Computed values

crystal	space group	case	functional	remark	principal ³⁵Cl hyperfine value (smallest in size) [MHz]	principal ³⁵Cl hyperfine value (middle in size) [MHz]	principal ³⁵Cl hyperfine value (largest in size) [MHz]
4H-SiC	P63mc	Cl on C's site next to interstitial F, 4H polytype, charge -1, spin 1/2, on the hexagonal site of C, about C1 symmetry, nucleus: Cl with 3 Si at 2.03 to 2.53 Å and 1 F at 2.20 Å, part of the defect, 2.53 Å from the atom with the most spin	HSE06	the isotropic part lacks core polarization; in a test radical the isotropic part was over 25% off the all-electron value	19.8	20.8	27.8